DFT results

Zn2CaAsN [No. 63] by HSE06 => calculated min. direct gap 0.89 eV
InLiSe2 [No. 33] by HSE06 => calculated min. direct gap 2.66 eV, calculated SOC-corrected band gap 2.52 eV; vs experimental value: band gap 2.86 eV (orthorhombic, direct), band gap 2.83 eV (298 K)
TaO2I [No. 63] by HSE06 => calculated min. direct gap 1.88 eV, calculated SOC-corrected band gap 1.51 eV
TaCu3TeSe3 [No. 160] by HSEsol => calculated min. direct gap 2.82 eV, volumetric mass density 6.55 g cm⁻³, decomposition energy (negative if stable) -1 meV per atom
Ir2Ba3O9 [No. 167] by HSE06 => calculated min. direct gap 2.32 eV
CeTbSe3 [R3c] by HSE06 (remark: 4f levels left out) => calculated min. direct gap 3.18 eV, calculated SOC-corrected band gap 2.86 eV
AlTeI [No. 62] by HSE06 => calculated min. direct gap 3.02 eV
TlAsO4 [No. 63] by HSE06 => calculated min. direct gap 2.45 eV
YTbF6 [No. 150] by HSE06 (remark: 4f levels left out) => calculated min. direct gap 10.12 eV
NbSnO4 [No. 65] by r2SCAN+rVV10 => calculated min. direct gap 0.59 eV
TiPtMg2Cs2Sb2O12 [No. 3] by HSE06 => calculated min. direct gap 3.65 eV
Al2GeTe [No. 122] by HSE06+D3 => calculated min. direct gap 1.56 eV, calculated SOC-corrected band gap 1.40 eV, volumetric mass density 4.10 g cm⁻³, decomposition energy (negative if stable) 25 meV per atom
WSi2N4 [No. 187] by HSE06 => calculated min. direct gap 2.85 eV, calculated SOC-corrected band gap 2.49 eV
ordered Cd0.5Zn0.5Te [No. 122] by r²SCAN => calculated min. direct gap 1.39 eV
Cs2InBr5 [P4/mmm] by HSE06 => calculated min. direct gap 2.87 eV, calculated SOC-corrected band gap 2.81 eV
K3BiO [P1] by HSE06 => calculated min. direct gap 1.17 eV
pyrochlore Ta2Sn2O7 by HSE06 => calculated min. direct gap 2.43 eV
HgCuSiPS2 [No. 4] by HSE06 => calculated min. direct gap 1.88 eV, calculated SOC-corrected band gap 1.87 eV, volumetric mass density 5.32 g cm⁻³, decomposition energy (negative if stable) 50 meV per atom
ScS2 [No. 2] by HSE06 => calculated min. direct gap 2.67 eV
RhCoBeO4 [No. 91] by HSE06 => calculated min. direct gap 2.68 eV, calculated SOC-corrected band gap 2.69 eV
BaMg5Ge3 [Pnma] by HSE06 => calculated min. direct gap 0.24 eV, calculated SOC-corrected band gap 0.21 eV
ordered Cd0.25Zn0.75Te [No. 215] by HSE06 => calculated min. direct gap 2.04 eV
TiAl6Cu10Te16 [No. 217] by HSE06 => calculated min. direct gap 2.08 eV
BiBaCsTeO6 [No. 129] by r²SCAN => calculated min. direct gap 2.48 eV
PrAlO3 [R-3c] by HSE06 (remark: 4f levels left out) => calculated min. direct gap 5.51 eV, calculated SOC-corrected band gap 5.42 eV
Si5O4N4 [No. 29] by HSE06 => calculated min. direct gap 6.53 eV
Be2ZnMgO4 [No. 7] by HSE06 => calculated min. direct gap 5.62 eV
Mg3BaGeN4 [No. 2] by HSE06 => calculated min. direct gap 3.65 eV
AlSbO4 [No. 13] by r²SCAN => calculated min. direct gap 3.09 eV
Sr2Si5N8 [No. 31] by HSE06 => calculated min. direct gap 4.54 eV; vs experimental value: optical gap 4.4 eV (approximate, reflection spectrum)
Bi4Si3S12 [I-43d] by HSE06 => calculated min. direct gap 2.57 eV, calculated SOC-corrected band gap 1.89 eV
Sr7Na2O8 [No. 166] by HSE06 => calculated min. direct gap 4.91 eV